First-principles data

Q: What does transition-state theory on r²SCAN+rVV10 give for the reaction Hf(NEtMe)4 → Hf(NEtMe)3* + NEtMe* (opening one of the surface's Si-Si bonds; Hf(NEtMe)4 = tetrakis(ethylmethylamido)hafnium) on Cl-terminated Si(100)-(2×1), one Cl per surface dimer atom (supercell area 1.18 nm², p_gas = 10 Pa) (remark: this method missed its lab check on sticking probabilities; a higher saddle may lie on the way; a lower path may exist; an electron probably moves on adsorption; crowded by its periodic images; the product can fall back, so it assumes a further step that takes 1 s; with estimated vibrations)?
A: The log10 of the net rate per site in s⁻¹, ignoring competing reactions (150 °C) is -38.0, the log10 of the net rate per site in s⁻¹, ignoring competing reactions (250 °C) is -34.4, the log10 of the net rate per site in s⁻¹, ignoring competing reactions (350 °C) is -32.0 and the log10 of the net rate per site in s⁻¹, ignoring competing reactions (450 °C) is -30.3.

Q: What does transition-state theory on rev-vdW-DF2//r²SCAN+rVV10 give for the reaction MoCl5 → MoCl4* + Cl* at a full inhibitor layer of acetone (bound by acetone → C3H5O* + ½ H2; 3.4 per nm²), less one molecule per cell, on clean TiN(100) (supercell area 1.78 nm², p_gas = 10 Pa) (remark: not checked against measurements; from a constrained structure, not a true saddle; the product can fall back, so it assumes a further step that takes 1 s; with estimated vibrations)?
A: The log10 of the net rate per site in s⁻¹, ignoring competing reactions (250 °C) is -5.9, the log10 of the net rate per site in s⁻¹, ignoring competing reactions (400 °C) is -4.4 and the log10 of the net rate per site in s⁻¹, ignoring competing reactions (550 °C) is -3.5.

Q: What does optB88-vdW//r²SCAN+rVV10 give for the reaction MoO2Cl2 → MoO2Cl* + Cl* at a full inhibitor layer of acetic acid (bound by AcOH → C2H3O2* + ½ H2; 7.2 per nm²), less one molecule per cell, on bare Pt(111) (1.67 nm² cell) (remark: not checked against measurements; includes a rearrangement of the surface; the inhibitors move aside, over an unknown barrier)?
A: The reaction energy (from the separated reactants to the adsorbed products) is -0.76 eV.

Task: estimate the transition-state theory on optB88-vdW//r²SCAN+rVV10 result for the reaction HfCl4 → HfCl3* + Cl* at a full inhibitor layer of CF3C2H4SH (bound by CF3C2H4SH → C3H4SF3* + ½ H2; 6.1 per nm²) on bare W(110) (1.48 nm² cell, gas at 10 Pa) (remark: not checked against measurements; a higher saddle may lie on the way; an inhibitor lifts off the surface, over an unknown barrier; from a constrained structure, not a true saddle; includes a rearrangement of the surface; the inhibitors move aside, over an unknown barrier; the top may be a constrained point on the way into the layer; with estimated vibrations).
Answer: Arrhenius activation energy of the reaction from the adsorbed state (250 °C) 3.17 eV, log10 of the rate constant of the reaction from the adsorbed state in s⁻¹ (250 °C) -19.3 and log10 of the reaction probability per collision (250 °C) -32.6

Task: estimate the transition-state theory on HSE06-D3(BJ)//r²SCAN+rVV10 result for tetrakis(dimethylamido)hafnium adsorbed on a full inhibitor layer of butanoic acid (bound by nPrCOOH + OH* → C4H7O2* + H2O; 5.0 per nm²), less one molecule per cell, on amorphous HfO2 with 6.7 OH per nm² (1.19 nm² cell) (remark: not checked against measurements; one patch of a glass that a learned potential made; with estimated vibrations).
Answer: Arrhenius activation energy of molecular desorption (250 °C) 0.78 eV, log10 of the rate constant of molecular desorption in s⁻¹ (150 °C) 9.8, log10 of the rate constant of molecular desorption in s⁻¹ (250 °C) 11.6 and log10 of the rate constant of molecular desorption in s⁻¹ (350 °C) 12.8

Task: estimate the optB88-vdW//r²SCAN+rVV10 result for the reaction C5H4N* + H2O → pyridine + OH* at a full inhibitor layer of pyridine (bound by pyridine → C5H4N* + H*; 3.8 per nm²) on bare TiSi2 (C54) (001) (1.57 nm² surface unit cell) (remark: r2SCAN+rVV10 missed its lab check on layers' densities and losses; other bonds change too; the slab has a lower form).
Answer: reaction energy (from the separated reactants to the adsorbed products) -1.73 eV, reaction energy (from the separated reactants to the separated products) -0.14 eV and desorption energy of the gaseous product 1.60 eV

Task: estimate the optB88-vdW//r²SCAN+rVV10 result for the reaction Ru(tmm)(CO)3 → C7H5O3Ru* + H* (by C-H scission; Ru(tmm)(CO)3 = tricarbonyl(trimethylenemethane)ruthenium) on clean Cu(100) surface (1.01 nm² surface unit cell) (remark: r2SCAN+rVV10 missed its lab check on barriers; the adsorbed molecule has a nearly broken bond).
Answer: activation barrier (from the adsorbed state) 1.78 eV

Q: What does transition-state theory on r²SCAN+rVV10 give for the reaction Mo(MeCp)(CO)2(NO) → Mo(MeCp)(CO)(NO)* + CO (Mo(MeCp)(CO)2(NO) = dicarbonyl(methylcyclopentadienyl)(nitrosyl)molybdenum) on amorphous WO3 with 4.1 OH per nm² (a model of tungsten's native oxide) (1.46 nm² cell, gas at 10 Pa) (remark: this method missed its lab check on sticking probabilities; a lower path may exist; one patch of a glass that a learned potential made; with estimated vibrations)?
A: The log10 of the prefactor of the reaction from the adsorbed state in s⁻¹ (250 °C) is 12.6 and the log10 of the rate constant of the reaction from the adsorbed state in s⁻¹ (250 °C) is -0.2.

Q: What does transition-state theory on HSE06-D3(BJ)//r²SCAN+rVV10 give for the reaction Si-H* + Mo(PhEt)2 → Si-Mo(PhEt)(PhEt·H)* (Mo(PhEt)2 = bis(ethylbenzene)molybdenum) on alpha-cristobalite SiO2(101) with 4.9 surface Si-H sites/nm² (supercell area 1.63 nm², p_gas = 10 Pa) (remark: r2SCAN+rVV10 missed its lab check on sticking probabilities; a lower path may exist; the saddle may be that of another motion; with estimated vibrations)?
A: The Arrhenius activation energy of the reaction from the adsorbed state (250 °C) is 1.90 eV, the log10 of the rate constant of the reaction from the adsorbed state in s⁻¹ (250 °C) is -4.4 and the log10 of the forward rate per site in s⁻¹, ignoring the reverse reaction (250 °C) is -12.1.

Task: estimate the transition-state theory on r²SCAN+rVV10 (no better than guessing on published processes) result for the initial uptake of (cyclopentadienyl)tris(dimethylamido)hafnium with no inhibitor on TiN(111), with a full layer of NH in the places of the next N versus amorphous SiO2 with 4.1 OH per nm² (precursor pressure of 10 Pa) (remark: this method missed its lab check on sticking probabilities; first steps on ideal surfaces, not a film's selectivity; one patch of a glass that a learned potential made; the slab has a lower form; this approach missed its lab check on selectivity; uptake on NH-covered TiN may be too high).
Answer: log10 of the uptake rate on NH-covered TiN over that on SiO2 (150 °C) -19.5, log10 of the uptake rate on NH-covered TiN over that on SiO2 (250 °C) -17.6 and log10 of the uptake rate on NH-covered TiN over that on SiO2 (350 °C) -16.2

Q: What does transition-state theory on optB88-vdW//r²SCAN+rVV10 give for the reaction [C6H13S]* + MoCl5 → Cl* + [C6H13S]MoCl4* at a full inhibitor layer of hexanethiol (bound by HexSH → C6H13S* + ½ H2; 5.9 per nm²), less one molecule per cell, on bare Mo(110) (1.54 nm² cell, gas at 10 Pa) (remark: not checked against measurements; from a constrained structure, not a true saddle; the adsorbed precursor is ionized, so this holds only at about one per cell; the reference layer relaxed to a lower form; the separated products may be too high; the top may be a constrained point on the way into the layer; with estimated vibrations)?
A: The log10 of the net rate per site in s⁻¹, ignoring competing reactions (250 °C) is 1.8, the log10 of the net rate per site in s⁻¹, ignoring competing reactions (400 °C) is 2.7 and the log10 of the net rate per site in s⁻¹, ignoring competing reactions (550 °C) is 2.1.

Q: What does optB88-vdW//r²SCAN+rVV10 give for bis(acetylacetonato)dicarbonylruthenium adsorbed on a full inhibitor layer of butanethiol (bound by BuSH → C4H9S* + ½ H2; 5.7 per nm²), less one molecule per cell, on bare Ru(0001) (1.57 nm² cell) (remark: not checked against measurements)?
A: The molecular adsorption energy (negative if bound) is -1.06 eV.

Task: estimate the transition-state theory on r²SCAN+rVV10 result for the reaction MoO2Cl2 → MoOCl2* + O* at a full inhibitor layer of pyridine (bound by pyridine → C5H4N* + ½ H2; 5.2 per nm²) on pristine cubic TaN(100), distorted (supercell area 1.54 nm², p_gas = 10 Pa) (remark: not checked against measurements; the adsorbed precursor is ionized, so this holds only at about one per cell; the ideal slab's distortion is peculiar to this cell; the reference layer relaxed to a lower form; with estimated vibrations).
Answer: Arrhenius activation energy of the reaction from the adsorbed state (400 °C) 1.64 eV, log10 of the prefactor of the reaction from the adsorbed state in s⁻¹ (400 °C) 9.9, log10 of the rate constant of the reaction from the adsorbed state in s⁻¹ (400 °C) -2.4 and log10 of the forward rate per site in s⁻¹, ignoring the reverse reaction (400 °C) -6.6

Task: estimate the transition-state theory on ωB97M-V//r²SCAN+rVV10 result for diethylzinc adsorbed on a full inhibitor layer of aniline (bound by aniline + OH* → C6H6N* + H2O; 4.5 per nm²), less one molecule per cell, on a-Al2O3 with an OH site density of 7.2 sites/nm² (supercell area 1.11 nm², p_gas = 10 Pa) (remark: not checked against measurements; crowded by its periodic images; one patch of a glass that a learned potential made; the slab has a lower form; with estimated vibrations).
Answer: log10 of the equilibrium fractional coverage by the intact molecule, ignoring reactions (250 °C) -7.3

Q: What does rev-vdW-DF2//r²SCAN+rVV10 give for MoO2Cl2 adsorbed on a full inhibitor layer of ethanol (bound by EtOH + OH* → C2H5O* + H2O; 3.4 per nm²) on native oxide of molybdenum, modeled as amorphous MoO3 with 4.1 OH per nm² (1.46 nm² surface unit cell) (remark: not checked against measurements; one patch of a glass that a learned potential made)?
A: The molecular adsorption energy (negative if bound) is -0.64 eV.

Q: What does optB88-vdW//r²SCAN+rVV10 give for the reaction O-H* + MoO2Cl2 → O-MoO2Cl* + HCl at a full inhibitor layer of butanethiol (bound by BuSH + OH* → C4H9S* + H2O; 5.7 per nm²), less one molecule per cell, on OH-terminated wz-CoO(0001), 5.7 bridge-bonded OH per nm², a model for cobalt's native oxide (1.40 nm² surface unit cell) (remark: not checked against measurements; this method nearly closes the oxide's gap)?
A: The reaction energy (from the separated reactants to the separated products) is -0.37 eV.

Q: What does transition-state theory on rev-vdW-DF2//r²SCAN+rVV10 give for MoCl5 adsorbed on a full inhibitor layer of (dimethylamino)trimethylsilane (bound by SiMe3(NMe2) → SiC5H14N* + ½ H2; 2.0 per nm²), less one molecule per cell, on clean Rh(111) surface (0.99 nm² surface unit cell) (remark: not checked against measurements; its electronic state is in doubt; r2SCAN+rVV10's magnetism here may be an artefact; with estimated vibrations)?
A: The Arrhenius activation energy of molecular desorption (400 °C) is 3.75 eV, the log10 of the rate constant of molecular desorption in s⁻¹ (250 °C) is -17.7, the log10 of the rate constant of molecular desorption in s⁻¹ (400 °C) is -9.6 and the log10 of the rate constant of molecular desorption in s⁻¹ (550 °C) is -4.5.

Task: estimate the transition-state theory on r²SCAN+rVV10 result for the reaction Mo(NMe2)4 → C8H23MoN4* + H* (by C-H scission; Mo(NMe2)4 = tetrakis(dimethylamido)molybdenum) on disordered RuO2/Ru(0001) with 3.8 OH nm⁻², a stand-in for ruthenium's native oxide (supercell area 1.57 nm², p_gas = 10 Pa) (remark: this method missed its lab check on sticking probabilities; includes a change of the surface's moments; includes a rearrangement of the surface; one patch of a glass that a learned potential made; with estimated vibrations).
Answer: log10 of the prefactor of the reaction from the adsorbed state in s⁻¹ (250 °C) 13.1 and log10 of the rate constant of the reaction from the adsorbed state in s⁻¹ (250 °C) 7.0

Task: estimate the rev-vdW-DF2//r²SCAN+rVV10 result for the reaction [C6H5O]* + HfCl4 → Cl* + [C6H5O]HfCl3 at a full inhibitor layer of phenol (bound by phenol → C6H5O* + H*; 1.7 per nm²), less one molecule per cell, on a-Si3N4 with 4.3 NH2/nm² and 4.3 NH/nm² (1.16 nm² surface unit cell) (remark: not checked against measurements; its edge-sharing tetrahedra may be unusually reactive; one patch of a glass that a learned potential made; the slab has a lower form).
Answer: reaction energy (from the separated reactants to the adsorbed products) -0.80 eV and reaction energy (from the separated reactants to the separated products) 0.22 eV

Task: estimate the transition-state theory on r²SCAN+rVV10 result for the reaction HfCl4 → HfCl3* + Cl* at a full inhibitor layer of aniline (bound by aniline → C6H6N* + H*; 3.6 per nm²) on CoSi2(111) (bare, Si-Co-Si termination) (supercell area 1.10 nm², p_gas = 10 Pa) (remark: not checked against measurements; from a constrained structure, not a true saddle; the product can fall back, so it assumes a further step that takes 1 s; the top may be a constrained point on the way into the layer; with estimated vibrations).
Answer: log10 of the net rate per site in s⁻¹, ignoring competing reactions (150 °C) -11.8, log10 of the net rate per site in s⁻¹, ignoring competing reactions (250 °C) -12.1 and log10 of the net rate per site in s⁻¹, ignoring competing reactions (350 °C) -12.2

Q: What does transition-state theory on rev-vdW-DF2//r²SCAN+rVV10 give for the reaction MoOCl3* + H2 → MoHOCl2* + HCl on Cu2O(100) (5.6 bridging OH/nm², a model of copper's native oxide) after O-H* + MoOCl4 → O-MoOCl3* + HCl, with its product in place (supercell area 1.43 nm², p_gas = 10 Pa) (remark: not checked against measurements; the precursor's own reaction is doubtful)?
A: The log10 of the net rate per site in s⁻¹, ignoring competing reactions (150 °C) is -9.3, the log10 of the net rate per site in s⁻¹, ignoring competing reactions (250 °C) is -7.0, the log10 of the net rate per site in s⁻¹, ignoring competing reactions (350 °C) is -5.4 and the log10 of the net rate per site in s⁻¹, ignoring competing reactions (450 °C) is -4.3.